{"compound": "SnSiC2", "space_group": "P-4m2", "method": "PBEsol", "lowest zone-center optical phonon frequency (negative if imaginary) [cm-1]": 230.2}
{"compound": "TiCuAl2", "space_group": "R3m", "method": "EAM (force field)", "remark": "without LO-TO splitting", "maximum zone-center phonon frequency (no LO-TO splitting) [cm-1]": 292}
{"compound": "InAlAsSb", "space_group": "R3m", "system": "-0.5% uniaxial strain along [0001]", "method": "PBE", "mean atomic volume [A^3/atom]": 30}
{"compound": "Cr2SeTe", "space_group": "P4mm", "method": "r²SCAN", "net magnetic moment μ [μB per atom]": 0.2}